Simulation summary

We ran HSE06 on a neutral Te-on-S antisite defect (site 2 of 5) in ordered ZnS0.625Te0.375 in #8 (32-site supercell, all Δμ = 0 relative to the elemental phases) and found that its ΔEf is 0.96 eV.
When a neutral Pd-on-Cu antisite defect in CoPd9Cu2 in #123 (supercell of 48 atoms) is calculated with N12 (remark: not the ground state; doubtful), the net magnetic moment of the simulation cell (spin only) is 12.83 Bohr magnetons.
When Mg2PbSiP4 in #82 is calculated with r2SCAN, the electron effective mass is 0.36 mₑ.
When Pt2Cu3 in #84 is calculated with PET-OMAD-S (machine-learned potential) (remark: without LO-TO splitting), the top zone-centre optical mode is 227 cm^-1.
When the (101) facet of ZrTi4Co in #123 (11.4 Å thick layer) is calculated with PBEsol, the work function Φ is 3.47 eV.
We ran r2SCAN on ordered Sr3Al0.5In0.5O in #225 and found that its bulk elastic modulus is 43 GPa.
We ran r²SCAN+rVV10 on a Fe atom occupying a Co lattice site in SrCo2Ga3 in #63 (1-in-8 replacement) (remark: doubtful: the cells may be in different spin or electronic states, so their differences needn't come from the stated change) and found that its density of states N(E) averaged over approximately EF ± 0.4 eV is 0.481 states/eV per atom and its net magnetic moment of the simulation cell (spin only) is 12.07 Bohr magnetons.
We ran WC on the (100) surface of SrRhSn in P4/nmm (6.7 Å film) (remark: doubtful: it includes the strain energy of another functional's geometry) and found that its specific surface energy is 0.81 J m-2.